Computed values

amorphous 3:1:2 indium-gallium-zinc oxide, O atom (bonded to 1 In, 1 Ga and 1 Zn; 2.63 Å from the defect) at two interstitial H from a split H2 (charge 0; as one H on metal and a hydroxyl; the metals nearest to either H are Zn at 1.6 Å, Zn at 1.9 Å, Ga at 2.3 Å, Zn at 2.5 Å and In at 2.7 Å) by r²SCAN (remark: not checked against measurements; a learned potential made the glass; includes a lasting rearrangement of the glass; with the core hole its sign may differ) => initial-state ΔBE(O 1s) vs. the O mean in the defect-free film 0.28 eV, defect-induced initial-state shift in the O 1s binding energy of the same atom 0.14 eV